Within rev-vdW-DF2, the reaction MoF6* → MoF5* + F* on Si-terminated Mo3Si(110) (remark: this method missed its lab check; the barrier may be too low, as DFT didn't follow the whole path) is found to have an activation barrier from the adsorbed reactant of 0.56 eV and an energy of the transition state relative to the gas-phase reactant of -1.42 eV.